Calculated properties

According to PET-OMat-S (machine-learned potential), Nb4Co6GaGe (P-6m2) has a G_Hill of 88.19 GPa, an aggregate Young's modulus Y (VRH) of 229.0 GPa, a stiffness matrix element C11 of 327.2 GPa, a stiffness matrix element C12 of 107.7 GPa, a stiffness matrix element C13 of 126.1 GPa and a stiffness matrix element C33 of 330.7 GPa. At the HSE06 level, Y2Sc4InGaC2 (I4/mmm, no. 139) (remark: doubtful: differences from other cells or methods may come from unequal k-meshes, smearings or other settings) shows a G_Hill of 84.90 GPa and an aggregate Young's modulus Y (VRH) of 197.7 GPa. According to PET-OMAD-S (machine-learned potential), Pd7Au2 (C2/m, no. 12) has a G_Hill of 38.83 GPa, an aggregate Young's modulus Y (VRH) of 108.5 GPa, a Γ-point frequency of the computational cell's topmost phonon branch of 196.1 cm⁻¹, a Voigt-Reuss-Hill Poisson ratio ν_VRH of 0.397, a polycrystalline P-wave velocity of 4.036 km s⁻¹ and a transverse sound velocity vt of the polycrystalline aggregate of 1.668 km s⁻¹. At the PET-OMAD-S (machine-learned potential) level, La6GeSe5 (C2/m, no. 12) shows a G_Hill of 19.26 GPa, an aggregate Young's modulus Y (VRH) of 53.04 GPa, a Voigt-Reuss-Hill Poisson ratio ν_VRH of 0.377, a polycrystalline P-wave velocity of 3.887 km s⁻¹, a transverse sound velocity vt of the polycrystalline aggregate of 1.725 km s⁻¹ and a Debye characteristic temperature from elastic data of 191.3 K. At the HSE06+D3(BJ) level, GaTe (R-3m, no. 166) (remark: doubtful: differences from other cells or methods may come from unequal k-meshes, smearings or other settings) shows a G_Hill of 21.42 GPa and an aggregate Young's modulus Y (VRH) of 52.47 GPa. According to PET-OMAD-S (machine-learned potential), YGeS (P4/nmm, no. 129) has a G_Hill of 53.48 GPa, an aggregate Young's modulus Y (VRH) of 132.0 GPa, a stiffness matrix element C11 of 169.8 GPa, a stiffness matrix element C12 of 64.18 GPa, a stiffness matrix element C13 of 39.19 GPa and a stiffness matrix element C33 of 131.2 GPa. According to SevenNet-l3i5 (machine-learned potential), K2NaCuF6 (Fm-3m, no. 225) (remark: not the ground state) has a G_Hill of 23.31 GPa, an aggregate Young's modulus Y (VRH) of 59.77 GPa, a stiffness matrix element C11 of 87.59 GPa, a stiffness matrix element C12 of 24.81 GPa, a stiffness matrix element C44 of 19.07 GPa and a Voigt-Reuss-Hill Poisson ratio ν_VRH of 0.282. According to SevenNet-0 (machine-learned potential), CdGePAs (Cc, no. 9) has a G_Hill of 16.95 GPa, an aggregate Young's modulus Y (VRH) of 46.18 GPa, a Voigt-Reuss-Hill Poisson ratio ν_VRH of 0.362, a polycrystalline P-wave velocity of 4.007 km s⁻¹, a transverse sound velocity vt of the polycrystalline aggregate of 1.861 km s⁻¹ and a Debye characteristic temperature from elastic data of 214.3 K.